First-principles data

PBE gives Ta2Ru3Co3 in #47 (+2.25% shear strain between [010] and [100]) a ⟨d_NN⟩ of 2.632 Å, a shortest Co nearest-neighbour distance of 2.626 Å and a longest Co–neighbour distance in the first coordination sphere of 2.713 Å.
PET-MAD-S 1.6 (machine-learned potential) gives an ultrathin sheet of PtSe2 (+3% biaxial strain in its plane) (remark: without LO-TO splitting) an ω_max(Γ) of 224 1/cm.
HSE06@PBE gives Na2Zn2CSe in #99 (+3% uniaxial strain along [110], other dimensions held) a theoretical smallest valence-to-conduction band gap at the same k-point of 1.203 eV.
LAK gives HfZrO4 in #88 (remark: doubtful: it includes the strain energy of another functional's geometry) an E_form of -3.85 eV/atom.
PBE gives O3-KCrS2 (on the lattice of KTiS2) a magnetization M of 0.75 μ_B/atom.
PET-OMAD-S (machine-learned potential) predicts that ZrTa2Nb2N5 in #139 has a stiffness matrix element C44 of 78.11 GPa.
rVV10 gives W3MoSe4Te4 in #6 an average volume per atom of 25.1 Å^3/atom.
revPBE gives HfNb3O8 in #12 a mean density of states in a window of roughly ±0.4 eV centred on E_F of 0.532 states/eV per atom.
r2SCAN gives double perovskite Sr2MgWO6 in #87 (-2% biaxial strain in the (001) plane) (remark: doubtful) a hole effective mass m_h* harmonically averaged over directions of 5.503 m_0.
HSE06@PBE predicts that an ultrathin sheet of GeBiSbTe4 (+1.5% uniaxial strain along a shortest lattice vector) (remark: doubtful) has a VBM depth below vacuum of 4.72 eV.
LDA gives cubic GeSe a relative energy vs. the Pnma polymorph of -25.11 meV/atom, a G_VRH of 52.83 GPa, a polycrystalline Young's modulus (Hill) of 126.6 GPa, a Poisson's ratio ν_H in the Hill approximation of 0.198, a longitudinal sound velocity v_l (polycrystalline) of 4.843 km s⁻¹ and a speed of sound (shear waves, polycrystal) of 2.971 km s⁻¹.
rev-vdW-DF2 predicts that Sn2Si4C3Ge3 in P3m1 has an E_form of 0.15 eV/atom.
WC predicts that CoPtNi2 in #47 has a mean density of states in a window of roughly ±0.2 eV centred on E_F of 1.220 states/eV per atom, an avg. Fermi velocity v_F of 2.610 10⁵ m/s, a spin polarisation of the electronic states near the Fermi level of -64.89 % and a maximum spin magnetic moment on a single atom of 1.819 Bohr magnetons.
PBE predicts that Ag2Hg in P63/mmc has an E_form of 0.08 eV/atom.
PBE+D3(BJ) gives Ga6TeS2Se3 in #150 (-2.4% biaxial strain in the (0001) plane) a lattice constant a of 6.367 Å, a c of 16.27 Å, a volumetric mass density of 4.925 g/cm3, a ⟨d_NN⟩ of 2.423 Å, a shortest Ga nearest-neighbour distance of 2.349 Å and a longest Ga–neighbour distance in the first coordination sphere of 2.630 Å.
PBEsol gives Ti7NbN8 in #12 (+2% uniaxial strain along [100], other dimensions held) a mean density of states in a window of roughly ±0.4 eV centred on E_F of 0.427 states/eV per atom, an energy difference ΔE with respect to the unstrained lattice of 5.944 meV/atom and an axial stress under uniaxial loading (tensile positive) of 9.917 GPa.